| Compound | Method | Remark | Result |
|---|---|---|---|
| reaction CHNH2* → NH2* + CH* on Mo/Si-terminated tetragonal MoSi2(110) | harmonic transition-state theory on rev-vdW-DF2 | this method missed its lab check on barriers | log10 of the forward rate constant in s⁻¹ (200 °C) 8.6; log10 of the forward rate constant in s⁻¹ (300 °C) 9.5; log10 of the forward rate constant in s⁻¹ (400 °C) 10.1; log10 of the backward rate constant in s⁻¹ (300 °C, per site at unit coverages) -3.3 |
| reaction SiBrI* → SiI* + Br* on C54-TiSi2(111) | non-spin-polarized r²SCAN+rVV10//rev-vdW-DF2 in VASP | the same calculation in rev-vdW-DF2 missed its lab check; these minima needn't be the lowest | forward barrier from the local minimum just before the transition state -0.003 eV; reverse barrier from the local minimum just after the transition state 0.499 eV |